DFT results

When substitutional B on the Si sublattice with added H, close to the interface of SiO₂ on Si(001) (model 2) (2.8 Å into the Si from interface 1) is calculated with HSE06 hybrid DFT (remark: one site in one model; includes a wider rearrangement of the stack; not checked against measurements), the binding energy (positive if bound) relative to interstitial H 7.0 Å into the Si (Fermi level at the VBM of Si) is 1.09 eV, the binding energy (positive if bound) relative to interstitial H 7.0 Å into the Si (Fermi level at mid-gap of Si) is 1.09 eV and the binding energy (positive if bound) relative to interstitial H 7.0 Å into the Si (Fermi level at the CBM of Si) is 0.51 eV.